Calculated properties

According to r2SCAN shifted to the HSE06 gap, Li2Cu2US4 [C2/m, no. 12] has a principal refractive index at 589 nm (27° from a) of 2.52, a 589 nm refractive index for polarization 58° off the c-axis of 2.95 and a b-axis refractive index at 589 nm of 3.48.

According to r2SCAN+rVV10, C10H20N2O2 [P-1, no. 2] has an average C Bader charge of 0.39 e, an average H Bader charge of 0.06 e, an average O Bader charge of -1.25 e and an average N Bader charge of -1.33 e.

According to DFT-r2SCAN, Sc4Sb2AsSe [P2/m] has a bare plasma frequency ω_pl of 3.55 eV, a root mean square (RMS) electron velocity on the Fermi surface of 6.25 ×10⁵ m/s, a figure of merit ρ_0λ of 24.5 ×10⁻¹⁶ Ω m², a lowest Drude plasma frequency of 3.43 eV, a largest principal plasma frequency of 3.64 eV and a best-axis ρλ of 23.6 ×10⁻¹⁶ Ω m².

At the DFT-r2SCAN level, Ca2Ru3O8 [C2/m, no. 12] shows an E(VB) − E(VB−1) in the spin channel of the valence-band maximum of 0.02 eV.

At the r2SCAN shifted to the HSE06 gap level, LaMg2H7 [P41212] shows a direct-transition absorption onset at α = 1 × 10⁴ cm⁻¹ of 3.80 eV, a calculated onset–gap separation (E_onset − E_gap) of 0.36 eV, a direct-transition absorption onset at α = 10 × 10⁴ cm⁻¹ of 3.95 eV, an optical absorption coefficient for vertical transitions at a wavelength of 589 nm of 0.00 per μm and an ideal solar conversion efficiency of a 0.5 micron thick PV cell without phonon-assisted absorption of 0.3 %.

At the DFT-r2SCAN level, Ag5Zn6Al [Immm, no. 71] shows an average Ag Bader charge of -0.33 e, an average Zn Bader charge of 0.14 e and an average Al Bader charge of 0.77 e.

According to r2SCAN + spin-orbit coupling, KGa2PaBr8 [P2/m] has a spin-orbit-induced spin splitting in the valence band of 0.00 meV, a valence-band spin-splitting coefficient α of 0.00 eV Å, a conduction band spin-splitting energy of 0.00 meV and a conduction band spin splitting parameter α_c of 0.00 eV Å.

According to DFT-r2SCAN, KAu(SO4)2 [C2/c, no. 15] has an average K Bader charge of 0.92 e, an average Au Bader charge of 1.33 e, an average S Bader charge of 4.01 e and an average O Bader charge of -1.28 e.

According to DFT-r2SCAN, HfAl2Ge [I4/mmm, no. 139] has a ΔE_f of -0.4 eV per atom.

At the DFT-r2SCAN level, Ba2Pd2Cu [Immm, no. 71] shows a stiffness coefficient c44 of 13.7 GPa, a stiffness coefficient c55 of 11.4 GPa and a stiffness coefficient c66 of 27.8 GPa.

At the DFT-r2SCAN level, PbB2S4 [P21/c, no. 14] shows a calculated smallest direct gap of 2.25 eV and a calculated band-gap energy (incl. SOC) of 1.98 eV.

According to r2SCAN shifted to the HSE06 gap, SrCaF4 [P4/mmm, no. 123] has a n_∞ of 1.46, a high-frequency relative permittivity of 2.14, a n(589 nm) of 1.47, a long-wavelength birefringence of 0.001, an optical anisotropy Δn (589 nm) of 0.001 and a V_d of 110.